Calculated properties

With HSE06@PBE, we obtain for an isolated sheet of ordered WS1.5Te0.5 (Pmn21, #31) (1 monolayer) a calculated smallest valence-to-conduction band gap at the same k-point of 2.141 eV. With DFT-PBEsol, we obtain for a sheet of AlGaSeS (remark: doubtful) an EA of 3.7 eV. With DFT (r2SCAN), we obtain for an I substitutional on Se in rock-salt PbSe (substituted fraction x = 1/16) an a-axis lattice constant of 6.219 angstrom, an average distance from the impurity site to the 6 nearest atoms of 3.295 angstrom and a change in cell volume per atom of 1.832 %. Calculations on HfRuTiN3 (Imm2) with DFT-PBEsol yield a mean atomic volume of 11 Å^3/atom. With DFT-PBEsol, we obtain for a (110)-oriented surface of AlN (F-43m, #216) (7.7-Å-thick slab) an ionization potential (IP) of 5.5 eV. As measured, AlN (P63mc) has an ionisation energy of 9.5 eV (air-exposed epitaxial film, unchanged after sputter and anneal, synchrotron ARUPS). Calculations on sudburyite (PdSb) (P63/mmc) with DFT-PBE yield an a-axis lattice constant of 4.137 angstrom, a unit-cell edge length c of 5.691 angstrom, a density ρ of 8.983 g/cc, a ⟨d_NN⟩ of 2.780 angstrom and a minimum interatomic distance of 2.780 angstrom. When PdSb (P63/mmc) is measured, a = 4.078, c = 5.593 Å (NiAs type) and the density is 9.37 g/cm³ (sudburyite). Calculations on a neutral As monovacancy in WC-type TaAs (36-atom supercell) with DFT-PBEsol yield a D(E) averaged from about 0.4 eV below to about 0.4 eV above E_F of 0.271 states/eV per atom. Calculations on Sn2PtSSe5 (P3m1, #156) with rev-vdW-DF2 yield an a-axis lattice constant of 3.801 angstrom and a unit-cell edge length c of 17.04 angstrom. With DFT-PBEsol, we obtain for CuGaSeTe (Cc, #9) an a-axis lattice constant of 8.185 angstrom, a cell length b of 8.185 angstrom, a unit-cell edge length c of 7.041 angstrom, a density ρ of 5.842 g/cc, a ⟨d_NN⟩ of 2.446 angstrom and a conventional-cell β of 125.0 °. With DFT-PBE, we obtain for the (100) surface of CoNiGeSi (P21) (9.1 Å film) a WF of 4.5 eV. Calculations on a neutral Cu interstitial in wurtzite MgO (P63mc) (36-atom cell) with DFT-PBEsol yield a largest host-atom relaxation distance of 0.962 angstrom. With PBE+rVV10L, we obtain for an isolated sheet of SnO2 (P-3m1, #164) (N = 3 layers) an ionization potential (IP) of 8.3 eV. Measurements on SnO2 (P42/mnm) find an ionisation energy of 7.9 eV. Calculations on the (11-20) surface of In2GaAs3 (P3m1) (4.2 Å film) with DFT-PBEsol yield an EA of 3.7 eV. With rigid-ion Morse (force field), we obtain for ordered MgSn0.5Ge0.5O3 (R3, #146) a transverse sound velocity v_t of the polycrystalline aggregate of 4.044 km s⁻¹ and a Debye temperature (elastic) of 612.5 K. With PBE0, we obtain for ordered Sc0.5Al0.5N (P-3m1, #164) a calculated largest E_g near the Fermi energy of 2.006 eV and a calculated E_LUMO − E_HOMO of 2.006 eV. Calculations on a (11-20)-oriented surface of RuCoNiAl6 (P3m1, #156) (8.1-Å-thick slab) with DFT-PBEsol (remark: doubtful) yield a D(E) averaged from about 0.2 eV below to about 0.2 eV above E_F of 0.495 states/eV per atom.